Computed values

formula; space group; system; theory; remark; substitution energy [eV]
Hf3ZrO8; P2/m; F substituting for O (site 3 of 4), 1 in 16; SevenNet-l3i5 (machine-learned potential); -; 0.56
NiO; R-3m; Cu substituting for Ni, 1 in 14; r2SCAN; -; 1.44
NbHf2CN2; P3m1; Mo substituting for Hf (next to 6 N), 1 in 8; r2SCAN; -; 3.11
δ-MoN; P63mc; V substituting for Mo (site 2 of 2), 1 in 16; PBEsol; -; -1.23
MgZn2O3; Pmm2; N substituting for O (site 4 of 4), 1 in 24; revPBE+D3(BJ); doubtful: it includes the strain energy of another functional's geometry; 4.98
NbTaK2O6; P4/mmm; Mo substituting for Ta, 1 in 4; PW91; doubtful: it includes the strain energy of another functional's geometry; 3.53
NbTaZr2N4; Pmm2; Sb substituting for Nb, 1 in 4; r2SCAN; -; 6.09
Ge3Si7; Cm; Sb substituting for Ge (site 2 of 2), 1 in 9; PBEsol; doubtful: it includes the strain energy of another functional's geometry; 0.94
rutile SnO2; -; N substituting for O, under +2% of biaxial strain in the (001) plane, 1 in 16; LDA; doubtful: it includes the strain energy of another functional's geometry; 4.25
zinc-blende InN; -; Sn substituting for In, 1 in 16; LAK; doubtful: it includes the strain energy of another functional's geometry; 0.40
K2Hg2BiSb; P-6m2; Ag substituting for Hg (next to 3 Sb), 1 in 8; PBEsol; -; 0.55
zinc-blende CuI; -; Br substituting for I, 1 in 16; SevenNet-l3i5 (machine-learned potential); -; -0.08
FeNiSb; R3m; Co substituting for Ni, 1 in 8; PBEsol; -; 0.07
WTiC2; R-3m; B substituting for C, 1 in 26; PET-OMat-S (machine-learned potential); -; -0.03
cubic BaZrO3; Pm-3m; Li substituting for Ba, 1 in 7; LDA; -; 5.00
Nb3B2; P4/mbm; W substituting for Nb (6-fold site), 1 in 18; r2SCAN+rVV10; doubtful: it includes the strain energy of another functional's geometry; 0.56
PtSn2S2Se4; Cm; Cl substituting for S (next to 2 Pt and 1 Sn), 1 in 6; LDA; doubtful: it includes the strain energy of another functional's geometry; -0.01
ZrSiC2; R3m; In substituting for Si, 1 in 7; PBEsol; -; 1.89
TiMoCN; P3m1; V substituting for Mo, 1 in 9; r2SCAN; doubtful: the cells may differ in a second way, such as a distortion that only some of them made, so their differences needn't come from the stated change; -1.13
TiZrSi2; Pmn21; Al substituting for Si (next to 2 Si, 4 Ti and 3 Zr), 1 in 16; PET-OMAD-S (machine-learned potential); -; 0.97
SnC; P63mc; N substituting for C (site 2 of 3), 1 in 24; MACE-MPA-0 (machine-learned potential); -; -1.05
alpha-Nb2C; Pnma; N substituting for C, 1 in 8; r2SCAN; -; -1.35
AlIn2AsSb2; P3m1; Zn substituting for In (next to 1 As and 3 Sb), 1 in 8; PBE; -; 0.22
CaNiH3; R-3m; Ti substituting for Ca, 1 in 7; SevenNet-l3i5 (machine-learned potential); -; 1.58
Ga2Al3; C2/m; Zn substituting for Ga, 1 in 12; PBEsol; doubtful: it includes the strain energy of another functional's geometry; 0.13
3R-WS2; R3m; Mo substituting for W, 1 in 16; PBE; doubtful: it includes the strain energy of another functional's geometry; -0.10
GaSe; -; Pb substituting for Ga in a sheet, under +2% of biaxial strain in its plane, 1 in 18; PBE; doubtful: it includes the strain energy of another functional's geometry; 1.67
Ge3Si; P-4m2; In substituting for Si, 1 in 16; LDA; doubtful: it includes the strain energy of another functional's geometry; 0.57
Cu3PTe4; I-42m; Cd substituting for Cu (site 1 of 2), 1 in 12; SevenNet-0 (machine-learned potential); doubtful: it relaxed to a cell whose proportions differ from the given one's by over 8%; -0.43
Ga3InP4; R3m; S substituting for P (site 2 of 4), 1 in 16; PET-OMat-S (machine-learned potential); -; -0.08
Ag2SrSi2; I4/mmm; As substituting for Si, 1 in 10; PBE; -; -0.63
zinc-blende SnGe; -; B substituting for Sn, 1 in 16; LDA; doubtful: it includes the strain energy of another functional's geometry; 1.21